When CrNaGe2Cl8 [P-1, no. 2] is calculated with r2SCAN+U+rVV10, the absolute value of the nuclear quadrupole coupling constant of chromium is 11.2 MHz, the highest NQR transition frequency for Cr is 5.68 MHz, the electric field gradient Vzz at Ge is -12.6 ×10²¹ V/m², the Ge quadrupolar asymmetry parameter ηQ is 0.05, the absolute value of the nuclear quadrupole coupling constant of germanium is 59.5 MHz and the highest NQR transition frequency for Ge is 9.91 MHz. When La3CuZn2 [P4/mmm] is calculated with r2SCAN, the absolute value of the nuclear quadrupole coupling constant of zinc is 0.971 MHz and the highest NQR transition frequency for Zn is 0.291 MHz. When GeSb2Se4 [R-3m, no. 166] is calculated with r2SCAN+rVV10, the absolute value of the nuclear quadrupole coupling constant of antimony is 18.5 MHz and the highest NQR transition frequency for Sb is 5.56 MHz. When Cs2KAg3As2 [R-3m] is calculated with r2SCAN+rVV10, the absolute value of the nuclear quadrupole coupling constant of potassium is 1.36 MHz, the highest NQR transition frequency for K is 0.680 MHz, the electric field gradient Vzz at Ag is -20.4 ×10²¹ V/m², the Ag quadrupolar asymmetry parameter ηQ is 0.22, the electric field gradient Vzz at As is 2.95 ×10²¹ V/m² and the As quadrupolar asymmetry parameter ηQ is 0.00. We ran r2SCAN on NbY2KO6 [C2/m, no. 12] and found that its absolute value of the nuclear quadrupole coupling constant of niobium is 68.3 MHz and its highest NQR transition frequency for Nb is 11.4 MHz. When Pt2Ba6S [R-3, no. 148] is calculated with r2SCAN, the absolute value of the nuclear quadrupole coupling constant of sulfur is 2.32 MHz and the highest NQR transition frequency for S is 1.16 MHz. When AlSr2SbS5 [Cmc2_1, no. 36] is calculated with r2SCAN, the absolute value of the nuclear quadrupole coupling constant of antimony is 229 MHz and the highest NQR transition frequency for Sb is 68.8 MHz. We ran r2SCAN on Ni3Mg2P [P6_3/mmc, no. 194] and found that its absolute value of the nuclear quadrupole coupling constant of nickel is 15.0 MHz, its highest NQR transition frequency for Ni is 7.98 MHz, its electric field gradient Vzz at P is -2.25 ×10²¹ V/m² and its P quadrupolar asymmetry parameter ηQ is 0.00. We ran r2SCAN on BiRh4Ba2Sb3 [P-4m2, no. 115] and found that its absolute value of the nuclear quadrupole coupling constant of bismuth is 509 MHz and its highest NQR transition frequency for Bi is 84.8 MHz. We ran r2SCAN on MgCaSi [Pnma, no. 62] and found that its absolute value of the nuclear quadrupole coupling constant of magnesium is 2.45 MHz, its highest NQR transition frequency for Mg is 0.719 MHz, its electric field gradient Vzz at Si is 1.89 ×10²¹ V/m² and its Si quadrupolar asymmetry parameter ηQ is 0.19. We ran r2SCAN+U on VScLa2O6 [P2_1/c, no. 14] and found that its absolute value of the nuclear quadrupole coupling constant of scandium is 3.87 MHz, its highest NQR transition frequency for Sc is 0.742 MHz, its electric field gradient Vzz at V is -7.83 ×10²¹ V/m², its V quadrupolar asymmetry parameter ηQ is 0.37, its absolute value of the nuclear quadrupole coupling constant of vanadium is 9.85 MHz and its highest NQR transition frequency for V is 2.08 MHz. When Sr4MnRuO8 [P4/mmm] is calculated with r2SCAN+U, the absolute value of the nuclear quadrupole coupling constant of ruthenium is 81.8 MHz and the highest NQR transition frequency for Ru is 22.8 MHz. When C26H18I2N2Pd [P-1] is calculated with r2SCAN+rVV10, the absolute value of the nuclear quadrupole coupling constant of iodine is 956 MHz and the highest NQR transition frequency for I is 286 MHz. We ran r2SCAN+U on NiGdO3 [R-3c, no. 167] and found that its absolute value of the nuclear quadrupole coupling constant of nickel is 2.66 MHz, its highest NQR transition frequency for Ni is 1.33 MHz, its electric field gradient Vzz at O is 10.7 ×10²¹ V/m², its O quadrupolar asymmetry parameter ηQ is 0.07, its absolute value of the nuclear quadrupole coupling constant of oxygen is 6.65 MHz and its highest NQR transition frequency for O is 1.99 MHz. When C10H28ClN5O11S [C2] is calculated with r2SCAN+rVV10, the absolute value of the nuclear quadrupole coupling constant of chlorine is 4.60 MHz and the highest NQR transition frequency for Cl is 2.31 MHz. We ran r2SCAN on AlNbMn2 [P4/mmm, no. 123] and found that its absolute value of the nuclear quadrupole coupling constant of niobium is 15.3 MHz, its highest NQR transition frequency for Nb is 2.55 MHz, its electric field gradient Vzz at Al is 1.65 ×10²¹ V/m², its Al quadrupolar asymmetry parameter ηQ is 0.00, its absolute value of the nuclear quadrupole coupling constant of aluminum is 5.84 MHz and its highest NQR transition frequency for Al is 1.75 MHz. We ran r2SCAN on RhAgAsO6 [P-31c, no. 163] and found that its absolute value of the nuclear quadrupole coupling constant of arsenic is 19.7 MHz, its highest NQR transition frequency for As is 9.83 MHz, its electric field gradient Vzz at O is -10.4 ×10²¹ V/m², its O quadrupolar asymmetry parameter ηQ is 0.23, its absolute value of the nuclear quadrupole coupling constant of oxygen is 6.41 MHz and its highest NQR transition frequency for O is 1.90 MHz. When GaMnIr2 [P4/mmm, no. 123] is calculated with r2SCAN, the absolute value of the nuclear quadrupole coupling constant of gallium is 9.27 MHz and the highest NQR transition frequency for Ga is 4.91 MHz. We ran r2SCAN on Li2SrTiO4 [P3121] and found that its absolute value of the nuclear quadrupole coupling constant of strontium is 47.3 MHz, its highest NQR transition frequency for Sr is 7.55 MHz, its electric field gradient Vzz at Ti is 3.39 ×10²¹ V/m², its Ti quadrupolar asymmetry parameter ηQ is 0.54, its absolute value of the nuclear quadrupole coupling constant of titanium is 20.2 MHz and its highest NQR transition frequency for Ti is 4.20 MHz. When Na2EuP4O12 [P4/nbm] is calculated with r2SCAN, the absolute value of the nuclear quadrupole coupling constant of europium is 92.0 MHz, the highest NQR transition frequency for Eu is 27.6 MHz, the electric field gradient Vzz at P is -8.13 ×10²¹ V/m² and the P quadrupolar asymmetry parameter ηQ is 0.60. We ran r2SCAN+U on MnBaLiO3 [Cmcm, no. 63] and found that its absolute value of the nuclear quadrupole coupling constant of barium is 110 MHz, its highest NQR transition frequency for Ba is 55.1 MHz, its electric field gradient Vzz at Mn is -3.97 ×10²¹ V/m², its Mn quadrupolar asymmetry parameter ηQ is 0.34, its absolute value of the nuclear quadrupole coupling constant of manganese is 31.7 MHz and its highest NQR transition frequency for Mn is 9.30 MHz. We ran r2SCAN on Co6Sc12Sb [Im-3, no. 204] and found that its absolute value of the nuclear quadrupole coupling constant of cobalt is 60.7 MHz, its highest NQR transition frequency for Co is 12.3 MHz and its electric field gradient Vzz at Sb is 0.00 ×10²¹ V/m². We ran r2SCAN on Al3Ga2Sc [C2/c, no. 15] and found that its absolute value of the nuclear quadrupole coupling constant of gallium is 18.3 MHz and its highest NQR transition frequency for Ga is 10.1 MHz. When Zn2Pt8Ta [C2/m, no. 12] is calculated with r2SCAN, the absolute value of the nuclear quadrupole coupling constant of zinc is 6.47 MHz and the highest NQR transition frequency for Zn is 1.87 MHz. When Ga2Zn7Cu2 [C2/m, no. 12] is calculated with r2SCAN, the absolute value of the nuclear quadrupole coupling constant of gallium is 16.1 MHz and the highest NQR transition frequency for Ga is 9.08 MHz. When Sn4Cu3NiLa2 [P-4m2, no. 115] is calculated with r2SCAN, the absolute value of the nuclear quadrupole coupling constant of nickel is 3.11 MHz and the highest NQR transition frequency for Ni is 1.55 MHz. We ran r2SCAN on NdBa2SbO6 [R-3, no. 148] and found that its absolute value of the nuclear quadrupole coupling constant of antimony is 2.50 MHz, its highest NQR transition frequency for Sb is 0.751 MHz, its electric field gradient Vzz at O is 6.27 ×10²¹ V/m², its O quadrupolar asymmetry parameter ηQ is 0.11, its absolute value of the nuclear quadrupole coupling constant of oxygen is 3.88 MHz and its highest NQR transition frequency for O is 1.16 MHz. We ran r2SCAN on Hf2MoIr [P4/mmm] and found that its absolute value of the nuclear quadrupole coupling constant of molybdenum is 4.94 MHz and its highest NQR transition frequency for Mo is 1.48 MHz. When Sn3GaRh4La2 [P-4m2, no. 115] is calculated with r2SCAN, the absolute value of the nuclear quadrupole coupling constant of gallium is 5.58 MHz and the highest NQR transition frequency for Ga is 2.79 MHz. When ScRb3As2 [Ibam, no. 72] is calculated with r2SCAN+rVV10, the absolute value of the nuclear quadrupole coupling constant of arsenic is 34.0 MHz and the highest NQR transition frequency for As is 17.2 MHz. We ran r2SCAN on RbNdO2 [R-3m] and found that its absolute value of the nuclear quadrupole coupling constant of oxygen is 0.340 MHz and its highest NQR transition frequency for O is 0.102 MHz. When ZnY8Ge3Te4 [R-3m, no. 166] is calculated with r2SCAN+rVV10, the absolute value of the nuclear quadrupole coupling constant of germanium is 13.0 MHz and the highest NQR transition frequency for Ge is 2.05 MHz.